{"formula": "Ge(100)-(2×1), with one F on each dimer atom", "case": "etch step (*Ge)2(*GeF)GeF + F(g) → (*Ge)2GeF2 + *GeF• (F• breaking the Ge-Ge dimer bond), 1.28 nm² cell", "xc": "r2SCAN+rVV10", "zero-point correction to ΔEr, infinitely separated reactants to product [eV]": 0.04}
{"formula": "bare Nb(110)", "case": "reaction WF6 → WF5* + F* (dissociative adsorption), 1.23 nm² cell", "xc": "r2SCAN+rVV10", "remark": "other bonds change too", "change in the product's energy relative to the separated reactants on including ZPE [eV]": -0.02}
{"formula": "unpassivated GaP(110) surface", "case": "etch step SF4(g) → F (on 1 Ga) + SF3 (on 1 P) (SF4 breaking its S-F bond), in-plane supercell area: 1.25 nm2", "xc": "r2SCAN+rVV10", "zero-point correction to ΔEr, infinitely separated reactants to product [eV]": 0.00}
{"formula": "Ta₂O₅ in the amorphous state", "case": "reaction Ta-O + HCl → Ta-Cl + H-O of one molecule with one Ta-O bond, single typical site: bond length 1.93 Å, Ta under attack with 5 O neighbors, departing O with 2 Ta neighbors and a bond angle of 135°", "xc": "r2SCAN+rVV10", "remark": "a learned potential made the glass; other bonds change too; the molecule falls apart with no barrier; the attacked bond doesn't fully break", "zero-point contribution to the energy of reaction (referenced to the isolated molecule and pristine glass) [eV]": 0.15}
{"formula": "Si0.5Ge0.5(100)-(2×1), with one F on each dimer atom", "case": "etch step (*Si)SiF3 + *Ge-F → *Si-*Ge + SiF4(g), where the two that stay were already bonded before the step (SiF4 leaving, with a neighbour's F; once the site has reacted with 2 F2), at the Si that starts bonded to F at 1.56, F at 1.58, F at 1.60 and Si at 2.33 Å, whose 2.33 Å bond breaks, 1.22 nm² cell", "xc": "r2SCAN+rVV10", "remark": "may include the relief of strain in an etched pit; one random arrangement of the alloy", "zero-point correction to the reaction energy to the separated products [eV]": -0.03}
{"formula": "diamond(111) with a full monolayer of H on the top C atoms, one each", "case": "etch step (*C)3CH + O(g) → (*C)3C• + OH(g) (O• taking H), in-plane supercell area: 0.88 nm2", "xc": "r2SCAN+rVV10", "remark": "other bonds change too", "ΔZPE of reaction (separated reactants → separated products) [eV]": -0.11}
{"formula": "hydroxylated w-ZnO(10-10) (3.0 terminal OH, 3.0 bridging OH and 3.0 H₂O per nm²)", "case": "reaction O-H* + Zr(NMe2)4 → O-Zr(NMe2)3* + HNMe2 (first ligand exchange), 1.34 nm² simulation cell", "xc": "r2SCAN+rVV10", "ΔZPE of reaction (separated reactants → separated products) [eV]": 0.01}
{"formula": "clean InN(10-10)", "case": "reaction SiH4(g) → SiH3* + H* (dissociative adsorption; SiH3 goes to the In atom and H to the N atom) at two top atoms that face each other across a trough (bare In and bare N), 1.61 nm² cell", "xc": "r2SCAN+rVV10", "remark": "other bonds change too; the product isn't quite the equation's", "change in the product's energy relative to the separated reactants on including ZPE [eV]": 0.07}
{"formula": "Hf₂Si₂O₅N₂ in the amorphous state", "case": "reaction Hf-N + HCl → Hf-Cl + H-N of one molecule with one Hf-N bond, at one 2.06 Å bond picked for a low product, with the attacked Hf bonded to 5 O and 1 N, and the leaving N to 1 Si and 2 Hf at angles of 100° and 120° to the bond", "xc": "r2SCAN+rVV10", "remark": "a learned potential made the glass; other bonds change too; the molecule falls apart with no barrier; the attacked bond doesn't fully break; counted from a lower form of the glass", "zero-point contribution to the energy of reaction (referenced to the isolated molecule and pristine glass) [eV]": 0.17}
{"formula": "clean GaAs(111)B-2×2", "case": "reaction H2O(g) → OH* + H* (dissociative adsorption) at two atoms of one trimer (bare As and bare As), 1.66 nm² cell", "xc": "r2SCAN+rVV10", "remark": "other bonds change too", "change in the product's energy relative to the separated reactants on including ZPE [eV]": -0.03}
{"formula": "clean TiO₂(110) surface of rutile", "case": "reaction Si2Cl6 → SiCl3* + SiCl3* (dissociative adsorption; SiCl3 = trichlorosilyl), 1.15 nm² simulation cell", "xc": "r2SCAN+rVV10", "remark": "sensitive to the slab's thickness", "change in the product's energy relative to the separated reactants on including ZPE [eV]": 0.03}
{"formula": "GaF₃(01-12) slab with one more GaF₃ unit", "case": "ligand transfer F* + Hhfac → hfac* + HF, which hands hfac to the added Ga atom (originally bonded to 6 F), in-plane supercell area: 2.01 nm2", "xc": "r2SCAN+rVV10", "remark": "a surface atom is also pulled from its site", "ΔZPE of reaction (separated reactants → separated products) [eV]": -0.12}
{"formula": "α-cristobalite SiO2(101) with 4.9 single silanols per nm²", "case": "reaction O-H* + Sn(iPr)(NMe2)3 → O-Sn(iPr)(NMe2)2* + HNMe2 (first ligand exchange), 1.63 nm² cell", "xc": "r2SCAN+rVV10", "remark": "other bonds change too", "ΔZPE (separated reactants → separated products) [eV]": 0.05}
{"formula": "clean (111) surface of Al", "case": "reaction OMe* → O* + CH3* (ligand's decomposition on a metal; following MeOH → OMe* + H), 1.10 nm² simulation cell", "xc": "r2SCAN+rVV10", "zero-point vibrational contribution to the energy of reaction [eV]": -0.09}
{"formula": "Si(100)-(2×1), with one F on each dimer atom", "case": "etch step (*Si)2(*SiF)SiF + Br(g) → (*Si)2SiBrF + *SiF• (Br• breaking the Si-Si dimer bond), 1.18 nm² cell", "xc": "r2SCAN+rVV10", "remark": "without the halogen atom's spin-orbit coupling", "zero-point correction to ΔEr, infinitely separated reactants to product [eV]": 0.01}
{"formula": "otherwise adsorbate-free GaSb(110) surface", "case": "reaction AsHC(CH3)3* → AsH* + H* + CH2C(CH3)2(g) (β-hydride elimination; the group's β H atom goes to a surface Sb atom that is three or more bonds from its site) at two bonded surface atoms (Ga-AsHC(CH3)3 and Sb-H), 1.58 nm² simulation cell", "xc": "r2SCAN+rVV10", "zero-point energy correction to the reaction energy to the separated products [eV]": -0.20}